Calculations on an H atom (neighbours In at 1.80 Å (which has 4 O), Zn at 2.19 Å (4 O); nearest O at 2.56 and 2.62 Å) at interstitial H (charge -1; as H on metal; nearest metals In at 1.8 Å, Zn at 2.2 Å, Zn at 2.9 Å, Zn at 2.9 Å and Ga at 3.1 Å) in amorphous In-Ga-Zn oxide (In:Ga:Zn = 1:3:2) with r2SCAN (remark: such values missed their lab check, which had only other elements; a learned potential made the glass; usually not the lowest form at this charge; includes a lasting rearrangement of the glass) yield a ²H C_Q of 0.055 MHz and an electric-field-gradient (EFG) asymmetry η of 0.03.
With HSE06 on r²SCAN geometries, we obtain for an H atom (of a hydroxyl; nearest O at 0.969 and 2.14 Å; its O has In at 2.12 Å (which has 6 O), In at 2.25 Å (4 O), In at 2.43 Å (6 O)) at interstitial H (charge -1; as a hydroxyl; nearest metals Ga at 2.7 Å, In at 2.7 Å, In at 2.8 Å, In at 2.9 Å and In at 3.1 Å) in amorphous In-Ga-Zn-O (In:Ga:Zn = 2:2:1) (remark: such values missed their lab check, which had only other elements; a learned potential made the glass; metals trap two of the electrons, and in HSE06 such forms are almost never as stable as charge +1) a ²H C_Q of 0.281 MHz and an electric-field-gradient (EFG) asymmetry η of 0.03.
With HSE06 on r²SCAN geometries, we obtain for an H atom (neighbours Ga at 1.68 Å (which has 4 O), Zn at 1.97 Å (2 O); nearest O at 2.55 and 2.59 Å) at an O vacancy holding one H (charge -1; as H on metal; the missing O was bonded to 1 In, 1 Ga and 1 Zn; nearest metals Zn at 1.5 Å, Ga at 1.9 Å, In at 2.2 Å, Zn at 2.7 Å and In at 3.1 Å) in reduced-density amorphous InGaZnO4 (ρ = 5.24 g cm⁻³) (remark: such values missed their lab check, which had only other elements; a learned potential made the glass; metals trap two of the electrons, and in HSE06 such forms are almost never as stable as charge +1) a ²H C_Q of 0.053 MHz and an electric-field-gradient (EFG) asymmetry η of 0.24.
Calculations on an H atom (neighbours Ga at 1.61 Å (which has 3 O), Ga at 1.76 Å (3 O); nearest O at 2.40 and 2.65 Å) at an O vacancy holding two H (charge 0; as two H on metals; the missing O was bonded to 3 Ga; nearest metals Ga at 1.6 Å, Ga at 2.0 Å, Ga at 2.1 Å, Ga at 3.5 Å and Ga at 3.5 Å) in amorphous Ga-Zn oxide (Ga:Zn = 5:1) with LAK on r²SCAN geometries (remark: such values missed their lab check, which had only other elements; a learned potential made the glass) yield a ²H C_Q of 0.094 MHz and an electric-field-gradient (EFG) asymmetry η of 0.17.
Calculations on an H atom (neighbours Zn at 1.65 Å (which has 3 O), In at 2.04 Å (5 O); nearest O at 2.54 and 2.66 Å) at interstitial H (charge -1; as H on metal; nearest metals Zn at 1.7 Å, In at 2.0 Å, Zn at 2.4 Å, Zn at 3.1 Å and Ga at 3.3 Å) in amorphous In-Ga-Zn-O (In:Ga:Zn = 1:1:4) with LAK on r²SCAN geometries (remark: such values missed their lab check, which had only other elements; a learned potential made the glass; usually not the lowest form at this charge) yield a ²H C_Q of 0.055 MHz and an electric-field-gradient (EFG) asymmetry η of 0.40.
With HSE06 on r²SCAN geometries, we obtain for an H atom (of a hydroxyl; nearest O at 0.993 and 1.67 Å; its O has Zn at 2.02 Å (which has 4 O), In at 2.19 Å (6 O)) at interstitial H (charge -1; as a hydroxyl; nearest metals Zn at 2.5 Å, Zn at 2.5 Å, Zn at 2.6 Å, In at 2.6 Å and In at 2.6 Å) in amorphous indium-zinc oxide (1:1 In:Zn) (remark: such values missed their lab check, which had only other elements; a learned potential made the glass; metals trap two of the electrons, and in HSE06 such forms are almost never as stable as charge +1) a ²H C_Q of 0.207 MHz and an electric-field-gradient (EFG) asymmetry η of 0.03.
Calculations on an H atom (neighbours Ga at 1.72 Å (which has 4 O), Ga at 1.78 Å (4 O); nearest O at 2.48 and 2.53 Å) at an O vacancy holding one H (charge -1; as H on metal; the missing O was bonded to 3 Ga; nearest metals Ga at 1.8 Å, Ga at 1.9 Å, Ga at 2.4 Å, Ga at 3.3 Å and Ga at 3.6 Å) in amorphous Ga2O3 with r2SCAN (remark: such values missed their lab check, which had only other elements; a learned potential made the glass; metals trap two of the electrons, and in HSE06 such forms are almost never as stable as charge +1) yield a ²H C_Q of 0.079 MHz and an electric-field-gradient (EFG) asymmetry η of 0.04.
With r2SCAN, we obtain for an H atom (neighbours Ga at 1.73 Å (which has 3 O), Zn at 1.85 Å (3 O), Zn at 2.15 Å (3 O); nearest O at 2.68 and 2.75 Å) at an O vacancy holding two H (charge +2; as one H on metal and a hydroxyl; the missing O was bonded to 1 In, 1 Ga and 2 Zn; nearest metals Ga at 1.9 Å, Zn at 2.0 Å, Zn at 2.2 Å, In at 3.1 Å and Ga at 3.5 Å) in amorphous In-Ga-Zn oxide (In:Ga:Zn = 1:3:6) (remark: such values missed their lab check, which had only other elements; a learned potential made the glass; the sign means little, as η is near 1) a ²H C_Q of 0.037 MHz and an electric-field-gradient (EFG) asymmetry η of 0.86.
Calculations on an H atom (neighbours Ga at 1.67 Å (which has 3 O), Zn at 1.70 Å (3 O); nearest O at 2.62 and 2.72 Å) at an O vacancy holding one H (charge -1; as H on metal; the missing O was bonded to 2 Ga and 2 Zn; nearest metals Zn at 1.9 Å, Ga at 2.1 Å, Ga at 2.1 Å, Zn at 2.2 Å and Zn at 3.2 Å) in amorphous gallium-zinc oxide (1:1 Ga:Zn) with r2SCAN (remark: such values missed their lab check, which had only other elements; a learned potential made the glass; metals trap two of the electrons, and in HSE06 such forms are almost never as stable as charge +1) yield a ²H C_Q of 0.065 MHz and an electric-field-gradient (EFG) asymmetry η of 0.45.
With LAK on r²SCAN geometries, we obtain for an H atom (neighbours In at 1.93 Å (which has 5 O), In at 2.00 Å (5 O), In at 2.41 Å (5 O); nearest O at 2.78 and 2.80 Å) at an O vacancy holding two H (charge +2; as one H on metal and a hydroxyl; the missing O was bonded to 4 In; nearest metals In at 1.9 Å, In at 2.2 Å, In at 2.3 Å, In at 2.5 Å and In at 3.7 Å) in amorphous In2O3 (remark: such values missed their lab check, which had only other elements; a learned potential made the glass) a ²H C_Q of 0.055 MHz and an electric-field-gradient (EFG) asymmetry η of 0.20.
Calculations on an H atom (neighbours Ga at 1.59 Å (which has 3 O), In at 2.19 Å (3 O); nearest O at 2.68 and 2.76 Å) at an O vacancy holding one H (charge -1; as H on metal; the missing O was bonded to 1 In, 1 Ga and 1 Zn; nearest metals Ga at 1.6 Å, In at 2.2 Å, Zn at 2.9 Å, In at 3.3 Å and In at 3.5 Å) in amorphous In-Ga-Zn-O (In:Ga:Zn = 5:1:6) with LAK on r²SCAN geometries (remark: such values missed their lab check, which had only other elements; a learned potential made the glass; it may ionize in a larger cell; metals trap two of the electrons, and in HSE06 such forms are almost never as stable as charge +1) yield a ²H C_Q of 0.074 MHz and an electric-field-gradient (EFG) asymmetry η of 0.22.
With LAK on r²SCAN geometries, we obtain for an H atom (neighbours In at 1.83 Å (which has 5 O), In at 2.09 Å (3 O); nearest O at 2.43 and 2.53 Å) at an O vacancy holding one H (charge -1; as H on metal; the missing O was bonded to 3 In; nearest metals In at 1.4 Å, In at 2.1 Å, In at 2.3 Å, Zn at 2.9 Å and Zn at 3.3 Å) in amorphous In-Ga-Zn-O (In:Ga:Zn = 4:2:3) (remark: such values missed their lab check, which had only other elements; a learned potential made the glass; it may ionize in a larger cell; metals trap two of the electrons, and in HSE06 such forms are almost never as stable as charge +1) a ²H C_Q of 0.053 MHz and an electric-field-gradient (EFG) asymmetry η of 0.19.
With LAK on r²SCAN geometries, we obtain for an H atom (neighbours Zn at 1.60 Å (which has 3 O), In at 2.31 Å (5 O), In at 2.32 Å (4 O); nearest O at 2.73 and 2.80 Å) at an O vacancy holding one H (charge -1; as H on metal; the missing O was bonded to 2 In, 1 Ga and 1 Zn; nearest metals Zn at 1.9 Å, In at 2.0 Å, In at 2.5 Å, Ga at 2.6 Å and Zn at 3.2 Å) in amorphous In-Ga-Zn-O (In:Ga:Zn = 2:1:2) (remark: such values missed their lab check, which had only other elements; a learned potential made the glass; metals trap two of the electrons, and in HSE06 such forms are almost never as stable as charge +1) a ²H C_Q of 0.063 MHz and an electric-field-gradient (EFG) asymmetry η of 0.27.
With r2SCAN, we obtain for an H atom (neighbours Ga at 1.65 Å (which has 4 O), In at 2.13 Å (5 O), In at 2.44 Å (5 O); nearest O at 2.39 and 2.41 Å) at interstitial H (charge -1; as H on metal; nearest metals Ga at 1.7 Å, In at 2.1 Å, In at 2.4 Å, Zn at 2.8 Å and In at 3.0 Å) in amorphous In-Ga-Zn-O (In:Ga:Zn = 1:2:1) (remark: such values missed their lab check, which had only other elements; a learned potential made the glass; usually not the lowest form at this charge; includes a lasting rearrangement of the glass) a ²H C_Q of 0.041 MHz and an electric-field-gradient (EFG) asymmetry η of 0.84.
With LAK on r²SCAN geometries, we obtain for an H atom (neighbours Ga at 1.61 Å (which has 3 O), In at 1.87 Å (4 O); nearest O at 2.70 and 2.80 Å) at an O vacancy holding two H (charge +2; as one H on metal and a hydroxyl; the missing O was bonded to 1 In and 2 Ga; nearest metals In at 1.8 Å, Ga at 1.8 Å, Ga at 2.7 Å, Ga at 2.9 Å and Ga at 3.5 Å) in amorphous indium-gallium oxide (3:1 In:Ga) (remark: such values missed their lab check, which had only other elements; a learned potential made the glass) a ²H C_Q of 0.103 MHz and an electric-field-gradient (EFG) asymmetry η of 0.14.
With LAK on r²SCAN geometries, we obtain for an H atom (neighbours Zn at 1.63 Å (which has 3 O), Zn at 1.69 Å (3 O); nearest O at 2.29 and 2.58 Å) at an O vacancy holding one H (charge -1; as H on metal; the missing O was bonded to 4 Zn; nearest metals Zn at 1.6 Å, Zn at 1.8 Å, Zn at 1.9 Å, Zn at 2.1 Å and Zn at 2.9 Å) in amorphous gallium-zinc oxide (1:2 Ga:Zn) (remark: such values missed their lab check, which had only other elements; a learned potential made the glass; it may ionize in a larger cell; metals trap two of the electrons, and in HSE06 such forms are almost never as stable as charge +1) a ²H C_Q of -0.052 MHz and an electric-field-gradient (EFG) asymmetry η of 0.78.